Simulation summary

optPBE-vdW gives the Ta-Ir-Al compound TaIr3Al2 (space group P4/mmm) a calculated energy gap of 0.0 eV.

DFT-r2SCAN predicts that YAl2Ge2 (space group P-3m1) (remark: without LO-TO splitting) has a highest Γ-point phonon frequency of 297 cm⁻¹.

DFT-PBEsol predicts that rock-salt ZnO (space group Fm-3m) (-0.75% uniaxial strain parallel to [001]) has an energy relative to the unstrained structure of 0.276 meV per atom and a σ_uniaxial (tensile > 0) of -1.120 GPa.

DFT-HSE06 predicts that ordered Sr0.5Ca0.5Br (space group R-3m) (-1.5% uniaxial strain parallel to [1-100]) has a calculated energy gap of 0.0 eV.

RPA@r2SCAN gives the lanthanum silver cadmium phosphide LaAgCdP2 (space group P3m1) a formation enthalpy of -0.7 eV/atom.

DFT-PBEsol predicts that the lutetium aluminum niobium oxide LuAlNb2O8 (space group Cm) has an average high-frequency dielectric constant of 4.366 and a n_∞ (orientational average) of 2.089.

DFT-HSE06 gives the yttrium titanium molybdenum oxide Y2TiMoO8 (space group I-4) a cell volume per atom of 12 Å³/atom.

DFT-PBEsol gives the magnesium beryllium mercury telluride Mg2BeHgTe4 (space group P-42m) a formation enthalpy of -0.5 eV/atom.

DFT-PBEsol predicts that the vanadium telluride V3Te (space group Pm-3m) has a formation enthalpy of 0.0 eV/atom.

rVV10 predicts that Ge6SSeTe4 (space group P3m1) (ε_biax = -3% in the (0001) plane) has a cell volume per atom of 27 Å³/atom.

HISS predicts that In3Al2P3As2 (space group R3m) (at a pressure of 1.5 GPa) has a calculated smallest direct gap of 2.048 eV.

DFT-HSE06 predicts that Hf2Ti2N4SO (space group Amm2) has a max. Γ phonon freq. (computed cell) of 861.5 cm⁻¹.

DFT-r2SCAN predicts that BeCu2SnSeS3 (space group P1) (at 5 GPa) (remark: without LO-TO splitting) has a highest Γ-point phonon frequency of 557 cm⁻¹.

WC gives the silver fluoride AgF3 (space group P6322) a cell volume per atom of 14 Å³/atom.

DFT-HSE06 gives PtNi3Ge2Si2 (space group Amm2) an average DOS within approximately ±0.2 eV of the Fermi level of 0.212 states/eV per atom.

PET-OMat-S (machine-learned potential) gives the Nb-Ag compound Nb8Ag (space group I4/mmm) (+1% (001) biaxial strain, out-of-plane dimension fixed) an energy relative to the unstrained structure of 3.888 meV per atom and a half-trace of the in-plane stress tensor (compression negative) of 3.325 GPa.

PET-OMat-S (machine-learned potential) predicts that In4PAsSb2 (space group Pmm2) has a lowest optical-branch frequency at the BZ center (negative for an imaginary mode) of 33.99 cm⁻¹.

DFT-PBEsol predicts that the silver bismuth telluride AgBiTe2 (space group R-3m) has an elastic stiffness coefficient c13 of 49.21 GPa, an elastic stiffness coefficient c33 of 74.65 GPa, an elastic stiffness coefficient c44 of 27.11 GPa, a Voigt-Reuss-Hill Poisson ratio ν_VRH of 0.343, a longitudinal wave velocity of the polycrystalline aggregate of 3.207 km s⁻¹ and a v_t (polycrystal) of 1.569 km s⁻¹.

DFT-r2SCAN predicts that CsNa2YCl6 (space group R3) (remark: without LO-TO splitting) has a highest Γ-point phonon frequency of 268 cm⁻¹.

DFT-HSE06 predicts that ordered CdS0.5Se0.5 (space group R3m) (ε_biax = +3% in the (0001) plane) has a calculated energy gap of 1.6 eV.

DFT-HSE06 predicts that the barium phosphide Ba2P (space group I41/amd) has an average DOS within approximately ±0.2 eV of the Fermi level of 0.565 states/eV per atom, a polycrystalline shear modulus in the Voigt-Reuss-Hill approximation of 10.83 GPa, a Young's modulus (Voigt–Reuss–Hill average) of 27.24 GPa, an elastic stiffness coefficient c11 of 49.39 GPa, an elastic stiffness coefficient c12 of 11.08 GPa and an elastic stiffness coefficient c13 of 10.57 GPa.

DFT-r2SCAN gives AgPdGa (space group P-6m2) (on the lattice of MgPdGa) an ab-plane ρ × λ of 8.619 10⁻¹⁶ Ω m² and a ρ_0λ along c of 11.73 10⁻¹⁶ Ω m².

HSEsol gives the Ta-W-Cr compound Ta4WCr (space group P4/mmm) an average DOS within approximately ±0.2 eV of the Fermi level of 0.824 states/eV per atom.

GAM gives the Pd-Ag-Zn compound Pd2AgZn (space group Fm-3m) a cell volume per atom of 16 Å³/atom.

rVV10 predicts that GePTe3 (space group R-3) (ε_biax = +3% in the (0001) plane) (remark: doubtful) has a lattice constant c of 20.64 Å, a shortest Te nearest-neighbour distance of 2.690 Å and a largest Te–ligand distance in the first coordination shell of 2.697 Å.

DFT-r2SCAN predicts that Nb2Ti2CN (space group Pm) (lattice fixed to that of Hf2Ti2CN) has an avg. NN distance r_NN of 2.154 Å and an avg. NN distance at the Nb site (3 neighbors) of 2.224 Å.

DFT-r2SCAN gives Sr5CaGeO8 (space group Immm) (remark: doubtful) a hole effective mass (harmonic mean over directions) of 1.284 m0.

vdW-DF-cx gives Ba2CuO2F (space group R-3m) an electron effective mass m* of 0.90 m0.

DFT (LDA) predicts that the calcium lead sulfide Ca3PbS4 (space group P4/mmm) has an electron effective mass m* of 0.16 m0.

DFT-PBEsol predicts that the vanadium silicide V5Si (space group Cmmm) has a cell volume per atom of 13 Å³/atom.

SevenNet-l3i5 (machine-learned potential) predicts that ordered SrTe0.25Se0.75 (space group R-3m) has a bulk modulus B of 38 GPa.

DFT-HSE06 predicts that chalcopyrite CdGeP2 (remark: without LO-TO splitting) has a highest Γ-point phonon frequency of 393 cm⁻¹.